Calculated properties

According to DD-r2SCAN, Bi on Ge's site next to S on Ge's site in diamond-cubic Ge in Fd-3m (net spin 0 μB at charge +1 and 1 μB at charge 0) (remark: it has rearranged away from the named sites; one charge is never the lowest (negative U); such values missed their lab check) has an E_opt (vertical), electron photoionization to the conduction band from charge 0 of 0.38 eV and a vertical emission energy for recombination of a valence band hole with the defect in charge state 0 of 0.33 eV.
At the transition-state theory with Eckart tunneling on CCSD(T)//ωB97X-D3(BJ) level, the abstraction reaction AlH(CH₃)₂ + O → AlH(CH₂)(CH₃) + OH in the gas phase (remark: this method's rates of abstraction were about tenfold off measurements; in ωB97M-V at 300 °C it's limited by collisions, so only an upper bound; overstated, as the saddle lies below the reactants; the pair may be trapped as a complex) shows a log10(k∞/cm³ molecule⁻¹ s⁻¹) at 100 °C of -9.2, a log10(k∞/cm³ molecule⁻¹ s⁻¹) at 200 °C of -9.2, a log10(k∞/cm³ molecule⁻¹ s⁻¹) at 300 °C of -9.1 and a log10(k∞/cm³ molecule⁻¹ s⁻¹) at 400 °C of -9.1.
At the PBEsol level, rutile TiO₂ codoped with 1 Lu_Ti and 1 F_O per 16 f.u. (lowest arrangement found, stress-free, space group Cm, the ideal rutile cell's axes a ≤ b) (remark: not checked against measurements; the rutile cell can't hold a distortion that may lower it) shows a lattice parameter a of 4.621 Å, a cell length b of 4.621 Å, a lattice constant c of 2.967 Å, a cell volume per formula unit of 31.69 Å3 and a maximum deviation from 90° of the angles between lattice vectors of 0.3 °.
At the r2SCAN on HSE06 geometries level, S on N's site next to Zr on Al's site in wurtzite AlN in P63mc (charge -1, spin 1/2, about C1 symmetry, nucleus: Al with 3 N at 1.85 to 1.87 Å and 1 S at 2.18 Å, 3.76 Å from the atom with the most spin) (remark: the ground state is unsure; the isotropic part lacks core polarization) shows a ²⁷Al isotropic hyperfine coupling constant of 34.6 MHz and a ²⁷Al anisotropic hyperfine constant b (A∥ = a + 2b) of 2.47 MHz.
According to r2SCAN, an O atom (bonded to 2 Ga and 1 Zn; 2.44 Å from the defect) at an O vacancy with one H 2.5 Å away (charge -1; as H on metal; the missing O was bonded to 2 In and 2 Zn; the metals nearest to the vacant site are In at 1.7 Å, Zn at 1.8 Å, In at 2.1 Å, Zn at 2.3 Å and Ga at 3.4 Å) in amorphous InGaZnO4 of low density (5.24 g/cm³) (remark: not checked against measurements; a learned potential made the glass; it may ionize in a larger cell; metals trap two of the electrons, and in HSE06 such forms are almost never as stable as charge +1; without the cell's charged background, about 0.2 eV higher per unit of positive charge; with the core hole its sign may differ) has an O 1s binding energy shift in the initial-state approximation, relative to the O mean in the pristine film of -0.05 eV and a change in the atom's initial-state O 1s binding energy on introducing the defect of -0.08 eV.
At the r2SCAN level, C on Si's site next to S on C's site in 4H-SiC in P63mc (4H polytype, charge 0, on the C site with 4 Si at 1.88 to 1.90 Å and the Si site with 4 C at 1.88 to 1.89 Å) shows a q_Bader(C) for one atom 1.3 Å from the defect center of -0.33 e, a mean Bader charge per atom for 3 C atoms lying 2.0 Å from the defect center of -2.05 e, a mean Bader charge per atom for 3 Si atoms lying 2.9 Å from the defect center of 2.73 e, a mean Bader charge per atom for 2 C atoms lying 3.4 Å from the defect center of -2.73 e, a mean Bader charge per atom for 3 Si atoms lying 3.4 Å from the defect center of 2.74 e and a mean Bader charge per atom for 3 C atoms lying 4.1 Å from the defect center of -2.76 e.
At the r2SCAN+rVV10//rev-vdW-DF2 level, the reaction SiCH3* → CH3* + Si* on Si/Ti-terminated C54-TiSi2(131) (axes a < b < c) (remark: not checked against measurements) shows a reaction energy at infinite separation of the adsorbed species of 0.14 eV.
At the rev-vdW-DF2 level, the reaction MoHCp(CO)3* → MoHCp(CO)2* + CO* on Mo(110) precovered with 11.4 H per nm² (1.75 nm² cell) (remark: this method missed its lab check on clean surfaces' barriers; it may split as it lands; the saddle has no imaginary mode on a rigid slab; DFT didn't follow the whole path; the saddle is mainly another motion than the bond's breaking) shows an activation energy from the adsorbed reactant of 0.06 eV.
According to rev-vdW-DF2, an ordered monolayer of the carboxylic acid C11H5F17O2 (R-COOH → RCOO* + ½ H2, R = 1H,1H,2H,2H-perfluorodecyl) on bare Cu(110) substrate (3.19 molecules per nm², 2 per cell) (remark: not checked against measurements) has a work function of the bare surface of 4.73 eV.
At the LAK on r2SCAN geometries level, an H atom (of a hydroxyl; nearest O at 0.966 and 2.37 Å; its O has Zn at 1.94 Å (which has 5 O), Zn at 1.97 Å (5 O)) at interstitial H (charge -1; as a hydroxyl; nearest metals Zn at 2.3 Å, Zn at 2.4 Å, Ga at 2.7 Å, Zn at 2.9 Å and Ga at 3.0 Å) in amorphous 2:1:3 indium-gallium-zinc oxide (remark: such values missed their lab check, which had only other elements; a learned potential made the glass; it may ionize in a larger cell; metals trap two of the electrons, and in HSE06 such forms are almost never as stable as charge +1) shows a ²H C_Q of 0.305 MHz and an EFG asymmetry parameter η of 0.04.
At the r2SCAN on HSE06 geometries level, Mg_Al–Zn_Al in alpha-aluminum(III) oxide (charge 0, spin 1, about C1 symmetry) shows a net spin magnetization summed over all Al sites of -0.02 electrons, a net spin magnetization summed over all Mg sites of 0.00 electrons, a net spin magnetization summed over all O sites of 1.85 electrons and a net spin magnetization summed over all Zn sites of 0.17 electrons.
At the HISS level, oxygen vacancy (V_O) in amorphous indium gallium oxide with In:Ga = 1:2 (180-atom sample no. 4, Fermi level at the conduction band minimum, against ½O2) (remark: a learned potential made the glass; not checked against measurements) shows an E_f at the most stable site (q = +2) of 3.16 eV.
According to RPBE on r2SCAN geometries, a Crᵢ center in tetragonal W₂N (ditungsten nitride) in I4₁/amd (remark: not checked against measurements; the host's order may not be its lowest) has a dissolution energy of Cr, referenced to bulk Cr of 5.00 eV.
At the r2SCAN+rVV10 level, the reaction Ge2H5* → GeH2* + GeH3* (decomposition of an adsorbed fragment; the group's GeH3 moves to a surface Si atom that is bonded to its site, and its Ge atom bonds to a surface Si atom that is bonded to its site) at neighbouring atoms of two dimers in one row (Si-Ge2H5 and Si-H) on otherwise clean Si(001)-2×1 (2.36 nm² cell) (remark: other bonds change too; the reference surface relaxed to a lower form) shows a ZPE correction to Ea of 0.00 eV.
At the HSE06-D3(BJ) on r2SCAN+rVV10 geometries level, a bilayer of HfSSe (Se-Hf-S from the bottom) on HfS2 midway between AbC AcB and AbC BaC stacking (sites lettered from the bottom, anions in capitals, strained to a common lattice) (remark: not checked against measurements) shows an electrostatic potential step Δφ across the slab (vacuum above minus below) of 21.3 mV.
At the level of a mean-field microkinetic model on optB88-vdW//rev-vdW-DF2 (worse than guessing on published processes), CoSi grown by thermal ALD on Co/Si-terminated CoSi(100) with a Co(Cp)2 → SiCl₄ → H₂ cycle (doses: 10 Pa for 2 s then 100 Pa for 10 s then 100 Pa for 10 s, with 5 s purges) (remark: this model missed its lab check; growth from the precursor alone may be false; the model has no sink for the precursor's carbon, so any that stays limits growth; self-limited growth; the deposit may be partly another silicide or the metal) shows a net Co GPC at 400 °C of 2.2 atoms/nm² and a net Si GPC at 400 °C of 1.5 atoms/nm².